Simulation summary

| Formula | Symmetry | System | Theory | Remark | Result |
|---|---|---|---|---|---|
| C₂₈H₁₂F₄N₄O₂S₂ | P1̄, #2 | - | r2SCAN+rVV10 shifted to the HSE06 gap | - | photon energy at which the direct absorption coefficient reaches 10 μm⁻¹ 1.09 eV; direct absorption coefficient at 589 nm 17 per μm |
| Fr₂CoCrS₄ | Fddd, #70 | - | r2SCAN+rVV10 shifted to the HSE06 gap | - | calculated optical absorption onset relative to E_g 0.52 eV; photon energy at which the direct absorption coefficient reaches 10 μm⁻¹ 1.78 eV; direct absorption coefficient at 589 nm 14 per μm; limiting efficiency of a 0.5-micrometre-thick solar cell based on the direct absorption spectrum 17.7 % |
| Li5ReO6 | C2/m | Zn on Li's site, site 4g at 0 0.32 0 | r2SCAN with HSE06 band edges | further charges may be stable | crossing-point barrier for nonradiative multiphonon hole capture by the center in charge state 0 1.10 eV |
| R-3m Bi2Te3(0001) on Fdd2 Au2O3(010) | - | - | r2SCAN+rVV10 with HSE06 band edges | - | valence band offset E_v(Bi₂Te₃) − E_v(Au₂O₃) 0.72 eV; conduction band offset E_c(Bi₂Te₃) − E_c(Au₂O₃) -1.67 eV |